Crystal & Symmetry & Theory & Result \\
\hline
monoclinic Gd2MoO6 & - & DFT-r2SCAN & mean Bader charge (Gd) 2.20 e; mean Bader charge (Mo) 2.80 e; mean Bader charge (O) -1.20 e \\
ReNClF5 & P21/m & r2SCAN+rVV10 & mean Bader charge (Re) 3.14 e; mean Bader charge (N) -0.76 e; mean Bader charge (Cl) 0.59 e; mean Bader charge (F) -0.60 e \\
YCo3C & Pm-3m & DFT-r2SCAN & mean Bader charge (Y) 1.58 e; mean Bader charge (Co) -0.06 e; mean Bader charge (C) -1.38 e \\
Tl2PdBr3F & Amm2 & r2SCAN+rVV10 & mean Bader charge (Tl) 0.74 e; mean Bader charge (Pd) 0.57 e; mean Bader charge (Br) -0.44 e; mean Bader charge (F) -0.73 e \\
La2ZnSi & Fm-3m & DFT-r2SCAN & mean Bader charge (La) 1.23 e; mean Bader charge (Zn) -0.81 e; mean Bader charge (Si) -1.65 e \\
Y2PdCu3 & Pmm2 & DFT-r2SCAN & mean Bader charge (Y) 1.72 e; mean Bader charge (Pd) -1.26 e; mean Bader charge (Cu) -0.73 e \\
Mg2AgAuAs2 & Pm & DFT-r2SCAN & mean Bader charge (Mg) 1.64 e; mean Bader charge (Ag) -0.65 e; mean Bader charge (Au) -1.15 e; mean Bader charge (As) -0.74 e \\
Pd3AgAu12 & P4/mmm & DFT-r2SCAN & mean Bader charge (Pd) 0.08 e; mean Bader charge (Ag) 0.30 e; mean Bader charge (Au) -0.05 e \\